Calculated properties

| Formula | Symmetry | Functional | Remark | Result |
|---|---|---|---|---|
| Rb2Te3 | Immm | r2SCAN+rVV10 | - | electrons per atom (filled shells, Rb 4p) 6.0; band centre from the valence band top (filled shells, Rb 4p) -11.31 eV; electrons per atom (filled shells, Te 5s) 1.9; band centre from the valence band top (filled shells, Te 5s) -10.50 eV; electrons per atom (filled shells, Te 5p) 4.5; band centre from the valence band top (filled shells, Te 5p) -2.02 eV |
| Zr2MnFe3 | R-3m | r²SCAN | metallic, and in good metals electrons carry most of the heat | bulk over shear modulus 1.62; longitudinal sound speed 5.73 km/s; transverse sound speed 3.33 km/s; mean sound speed 3.70 km/s; Debye temperature 445 K; minimum lattice thermal conductivity 1.1 W/(m K) |
| Fr2RbInI6 | Fm-3m | r2SCAN+rVV10 | - | field gradient Vzz (Fr) 0.00 ×10²¹ V/m²; field gradient Vzz (Rb) 0.00 ×10²¹ V/m²; field gradient Vzz (In) 0.00 ×10²¹ V/m²; field gradient Vzz (I) 35.4 ×10²¹ V/m²; field gradient's asymmetry (I) 0.00; quadrupole coupling size (I) 590 MHz |
| SrPdSbO6 | P312 | r²SCAN | - | interband ε2 (0.5 eV) 8.8; interband ε2 (0.75 eV) 7.9; interband ε2 (1 eV) 2.7; interband ε2 (1.25 eV) 1.4; interband ε2 (1.5 eV) 0.87; interband ε2 (2 eV) 0.37 |